Simulation summary

FeMoB2 (Amm2)
functional: r²SCAN+SOC
net magnetic moment: 0.59 μB/atom

CaLu2O4 (Fd-3m)
functional: AM05
calculated band gap: 3.74 eV

Co9AgSn2 (P-3m1)
functional: MACE-MPA-0 (machine-learned potential)
volume: 12.9 Å³/atom

Mg5ZnSSe5 (R3)
functional: GGA-PBEsol
bulk modulus: 52 GPa